DFT results

When vanadyl phosphate (#12) is calculated with r²SCAN+rVV10, the ρ is 3.14 g/cc, the ΔE vs. competing phases is 44 meV per atom and the cohesion energy is 5.68 eV per atom.

When crednerite (CuMnO2) (double counting: following, kelvin: 600) is calculated with PBEsol+DMFT at 600 K, paramagnetic, the theoretical energy gap of the paramagnetic state from dynamical mean-field theory is 1.5 eV, the maximum persistent local magnetic moment along one axis in the paramagnetic state (DMFT) is 3.9 μ_B and the largest equal-time local moment ⟨m_z²⟩^(1/2) from dynamical mean-field theory (DMFT) is 4.00 μ_B.

When TmZnAsS (#166) is calculated with r²SCAN, the volume per atom is 21.3 Å3/atom.

We ran r²SCAN on Rb2Sr(SeO4)2 (#166) and found that its theoretical direct band gap is 4.79 eV.